Simulation summary

formula; space group; case; theory; remark; result
CuBO2; I-42d, no. 122; -; MS0; -; E_f -1.51 eV per atom
RhPt3; Pm-3m, no. 221; -; LDA; -; density of states within about 0.2 eV of the Fermi energy 1.757 states/eV per atom
VRuPt2; P4/mmm, no. 123; -; PET-OMat-S (machine-learned potential); -; "elastic modulus C44 175.6 GPa; Poisson's ratio ν_H in the Hill approximation 0.255; v_L (polycrystal) 5.368 km s⁻¹; transverse elastic wave velocity in the polycrystal 3.080 km s⁻¹; θ_D from elastic constants 418.4 K"
SrYGa4; F-43m, no. 216; -; SevenNet-l3i5 (machine-learned potential); -; "G_VRH 16.22 GPa; E_Hill 44.51 GPa; elastic modulus C11 79.21 GPa; elastic modulus C12 47.52 GPa; elastic modulus C44 16.47 GPa; max. Γ phonon freq. (computed cell) 190.6 1/cm"
Ti4AuSnC2; P-6m2, no. 187; at the lattice parameters of V4AuSnC2; HSE06; -; theoretical band gap 0.00 eV
Ta4C; I41/amd; -; SOGGA; -; E_f -0.06 eV per atom
PdCu2Al3; P4/mmm, no. 123; -; HSE06; without LO-TO splitting; top zone-centre optical mode 318 1/cm
CaAgIn; I4/mmm, no. 139; -; PBEsol; -; "basal-plane ρλ 12.39 10⁻¹⁶ Ω m²; ρλ figure of merit for c-axis transport 104.1 10⁻¹⁶ Ω m²; Poisson's ratio ν_H in the Hill approximation 0.299; v_L (polycrystal) 3.619 km s⁻¹; transverse elastic wave velocity in the polycrystal 1.939 km s⁻¹; θ_D from elastic constants 219.5 K"
RbLiHgTe2; I-4m2, no. 119; -; PET-OMAD-S (machine-learned potential); -; atomic volume 30.9 A^3/atom
SrNiAlGe2; I4mm, no. 107; -; PBEsol; -; "lowest zone-center optical phonon frequency (negative if imaginary) 90.43 1/cm; e-ph resistivity at 300 K (I ∥ ab) 17.23 μΩ·cm; 300 K lattice-scattering resistivity along c 13.93 μΩ·cm; electron-phonon coupling constant λ 0.288; electronic mean free path ℓ at 300 K 11.74 nm"
CoAl3; P63/mmc, no. 194; -; HSE06; -; theoretical band gap 0.00 eV
Ag3SnF7; Cm, no. 8; at 4 GPa; PBEsol; doubtful; "direction-averaged optical dielectric constant 3.739; n_avg (long-wavelength limit, mean over directions) 1.934"
Ag2In2TeSe3; C2, no. 5; -; PBEsol; -; "G_VRH 14.30 GPa; E_Hill 39.23 GPa; Poisson's ratio ν_H in the Hill approximation 0.372; v_L (polycrystal) 3.455 km s⁻¹; transverse elastic wave velocity in the polycrystal 1.561 km s⁻¹; θ_D from elastic constants 171.3 K"
CoInSi; P21/m; +3% biaxial strain in the (010) plane, other dimensions held; HSE06; -; lowest zone-center optical phonon frequency (negative if imaginary) 95.65 1/cm
ZrSn3Se8; P2/m, no. 10; -; OFR2; -; density of states within about 0.4 eV of the Fermi energy 0.265 states/eV per atom
stannite Cu2CdGeSe4; -; -; r²SCAN; -; "lowest zone-center optical phonon frequency (negative if imaginary) 46.82 1/cm; lattice thermal conductivity (κ_xx + κ_yy + κ_zz)/3 at 300 K 4.296 W/(m K); phonon thermal conductivity perpendicular to the c-axis at 300 K 4.427 W/(m K); c-axis lattice thermal conductivity at 300 K 4.034 W/(m K); mean phonon thermal conductivity κ_ph at 300 K, excluding phonon-isotope scattering 4.342 W/(m K)"
AuAlSe2; P42/m, no. 84; -; PBEsol; doubtful; "lattice thermal conductivity (κ_xx + κ_yy + κ_zz)/3 at 300 K 1.566 W/(m K); phonon thermal conductivity perpendicular to the c-axis at 300 K 0.792 W/(m K); c-axis lattice thermal conductivity at 300 K 3.113 W/(m K); mean phonon thermal conductivity κ_ph at 300 K, excluding phonon-isotope scattering 1.577 W/(m K)"
ScTlTe3; Cmc21; -; HSE06+D3(BJ); -; theoretical band gap 0.31 eV
In2AlPSb2; I-4m2, no. 119; -; MACE-MPA-0 (machine-learned potential); -; atomic volume 30.6 A^3/atom
MgTaCu2; P4/mmm, no. 123; at the lattice parameters of MgTaRu2; HSE06; without LO-TO splitting; top zone-centre optical mode 282 1/cm
ordered Sn0.25Si0.25Ge0.5; P-4m2, no. 115; -; HSE06; -; theoretical band gap 0.56 eV
CsRb5Au2C8N8; P1, no. 1; -; HSE06; -; atomic volume 24.0 A^3/atom
Ca3PbO5; P-43m, no. 215; -; LDA; -; conduction-band effective mass 0.32 m₀
Hf5ZrO6; P-6; -; r²SCAN; -; E_f -2.81 eV per atom